First-principles data

Co2Zr2TiHfSi4 (C222)
functional: PBEsol+SOC
magnetic moment: 0.20 μB per atom

Au6Si (P4/mmm), Pt on the Au site (site 2 of 3), sublattice concentration 1/24
functional: HISS
density of states within about 0.4 eV of the Fermi level: 0.271 states/eV per atom

CoO2 (R-3m), sheet, 4 layers
functional: r²SCAN+D3(BJ)
work function: 8.02 eV

MgLa2O4 (Cmce), (110) surface, 10.0 Å film
functional: HSE06 hybrid DFT
calculated smallest direct gap: 4.412 eV

Cu3Na3P2Se2S6 (P1)
functional: r2SCAN meta-GGA
mean distance from Se to its 2 nearest neighbours: 2.337 Å

double perovskite InSr2SbO6, neutral antisite In on the Sb sublattice, calculated in a cell of 40 atoms
functional: mTASK
net spin moment of the cell: 2 μB
largest spin moment on one atom: 0.225 μB

Ga2Fe3, (10-11) thin film, approx. thickness 8 Å, Mo instead of the outermost Fe
functional: DFT (PBEsol)
work function: 4.52 eV

KC (I41/acd), Si substituting for C, 1 in 16
functional: N12
remark: doubtful: it includes the strain energy of another functional's geometry
substitution energy: 1.72 eV

Co2IrTi3 (P4/mmm), Mn on the Co site, sublattice concentration 1/8
functional: DFT (PBEsol)
lattice constant a: 2.958 Å
lattice constant c: 9.152 Å
mean distance from the doped site to its 8 nearest neighbours: 2.542 Å
change in volume per atom: -0.063 %

TiSiC2 (Pmc2_1), (010) surface, 11.9 Å thick film
functional: SCAN
electron affinity: 3.33 eV

Al16Ir7Ti6 (Fm-3m)
functional: optB88-vdW
density of states within about 0.4 eV of the Fermi level: 0.548 states/eV per atom

Nb5TiC3 (R3)
functional: DFT-LDA
density of states within about 0.4 eV of the Fermi level: 0.629 states/eV per atom